## [Cr(CH3N5)(OH)2(H2O)3]⁺ dissolved in water, octahedral, quartet, ligand bound by 1 ring N, protonated at ring N; ligand, in any protonation state: 5-aminotetrazolate
ωB97M-V/SMD//B3LYP-D4 with no outer waters results
Wiberg bond order from Cr to the ligand's ring N: 0.38
lowest Wiberg bond order from Cr to hydroxide: 0.60
highest Wiberg bond order from Cr to hydroxide: 0.64
lowest Wiberg bond order from Cr to water: 0.23
highest Wiberg bond order from Cr to water: 0.27